Computed values

orthorhombic ordered TiSi$_{0.5}$Sn$_{0.5}$ (Pmmm, #47) by LDA -> near-Fermi-level density of states (DOS, window half-width ≈ 0.2 eV) 0.661 states/eV per atom
WTeO6 (Pmm2) by PBEsol -> E$_{f}$ -1.5 eV atom⁻¹